Calculations on PF3-precovered Ir(111) (2.9 PF3 per nm²) with adsorbed CH3CHI (1.03 nm² cell) with r2SCAN+rVV10//rev-vdW-DF2 (remark: the same calculation in rev-vdW-DF2 missed its lab check on clean surfaces; an adsorbed state may be short-lived) yield a formation energy (against CH4(g), HI(g) and H2(g)) of 0.63 eV.
Calculations on SiH2I* on Co/Si-terminated CoSi(100) bearing 1.3 pre-adsorbed N,N′-diisopropylacetamidinate (iPr-amd) ligands per nm² (1.56 nm² cell, iPr-amd: N,N'-diisopropylacetamidinate) with optB88-vdW//rev-vdW-DF2 (remark: the same calculation in rev-vdW-DF2 missed its lab check on clean surfaces) yield a formation energy (against SiH4(g), HI(g) and H2(g)) of -2.69 eV.
With r²SCAN, we obtain for Ge on Si's site near the interface of SiO2 on Si0.75Ge0.25(110) strained to Si (5.0 Å into the amorphous SiO2 from interface 1, at a site bonded to 4 O, Fermi level at the VBM of Si0.75Ge0.25, against Ge and Si) (remark: one site in one model; not checked against measurements) a formation energy (charge 0) of 3.90 eV.
With HISS, we obtain for a near-interface interstitial H atom in the pseudomorphic In0.5Ga0.5P-on-GaAs(001) stack (4.2 Å into the GaAs from interface 1, bonded to 1 As + 1 Ga at charge +1, bonded to 1 Ga at charge -1, Fermi level at the VBM of GaAs, against H2 molecules) (remark: one site in one model; its depth differs with its charge; not checked against measurements) a formation energy (charge -1) of 2.70 eV.
Calculations on CH2CHCH2 adsorbed on Si-terminated NiSi2(111) precovered with 2.6 Si per nm² (1.15 nm² cell) with rev-vdW-DF2 (remark: this method missed its lab check on clean surfaces) yield a formation energy (against CH4(g) and H2(g)) of 2.30 eV and a change in adsorption energy from the clean surface (positive if weaker) of 0.11 eV.
Calculations on atomic Si on Si-precovered Rh(211) (3.7 Si/nm²) (1.07 nm² cell) with r2SCAN+rVV10//rev-vdW-DF2 (remark: the same calculation in rev-vdW-DF2 missed its lab check on clean surfaces; the slab's lower magnetic state isn't used) yield a formation energy (against SiH4(g) and H2(g)) of -1.96 eV and a change in adsorption energy from the clean surface (positive if weaker) of 0.66 eV.
Calculations on Si on C's site near the interface of nitrided SiO2 on the polar faces of 4H-SiC (0.7 Å into the 4H-SiC from interface 1, the Si face, (0001), of 4H-SiC against nitrided SiO2, at a site bonded to 4 Si, Fermi level at the VBM of 4H-SiC, against Si and graphite) with HSE06 (remark: one site in one model; includes a wider rearrangement of the stack; its rebonding leaves an atom further out short of a bond; not converged with the cell's size; not checked against measurements) yield a formation energy (charge +4) of 1.98 eV.
With HSE06, we obtain for O vacancy in amorphous In–Ti–O with a cation ratio In:Ti of 5:1 (mean over sites, Fermi level at the conduction band minimum, against ½O2) (remark: a learned potential made the glass; not checked against measurements; single trapped electrons weren't searched, and may be lower in hybrids) a formation energy (charge +2) of 2.70 eV.
Calculations on NH2 adsorbed on Si/Ti-terminated Ti5Si3(0001) with r2SCAN+rVV10//rev-vdW-DF2 (remark: the same calculation in rev-vdW-DF2 missed its lab check; run without spin, with rev-vdW-DF2's change with spin added; the program warned about an electronic state) yield a formation energy (against NH3(g) and H2(g)) of -1.66 eV.
Calculations on Ti on Hf's site near the interface of amorphous HfO2 on amorphous InGaZn4O7 (0.7 Å into the amorphous HfO2 from interface 1, at a site bonded to 5 O, Fermi level at the VBM of amorphous InGaZn4O7, against hcp Ti and hcp Hf) with HISS (remark: one site in one model; a hybrid's energy for a metal is a doubtful reference; not checked against measurements) yield a formation energy (charge 0) of 0.78 eV.
With r2SCAN+rVV10, we obtain for a near-interface oxygen interstitial in a-Al2O3/ML-MoS2 (2.1 Å into the amorphous Al2O3 from interface 1, bonded to 1 Al + 1 O at charge +2, bonded to 2 Al + 1 H at charge -2, Fermi level at the VBM of monolayer MoS2, against O2 molecules) (remark: one site in one model; not checked against measurements) a formation energy (charge 0) of 1.06 eV.
Calculations on atomic H adsorbate on Si-terminated IrSi(011), indexed with b < a < c, with a preadsorbed Ir density of 19.1 per nm² (1.57 nm² cell) with r2SCAN+rVV10//rev-vdW-DF2 (remark: the same calculation in rev-vdW-DF2 missed its lab check on clean surfaces) yield a formation energy (against H2(g)) of -0.79 eV and a change in adsorption energy from the clean surface (positive if weaker) of -0.26 eV.